Computed values

V2FeAu in P4/mmm by PET-OMat-S (machine-learned potential) => Hill-averaged shear modulus GH 31.85 GPa, polycrystalline Young's modulus (Hill) 89.67 GPa, elastic constant C11 176.7 GPa, elastic constant C12 173.8 GPa, elastic constant C13 138.4 GPa, elastic constant C33 205.5 GPa
TaNb2N3 in No. 8, under biaxial strain of -1.6% in the (001) plane by PBEsol => V/N 10 Å3/atom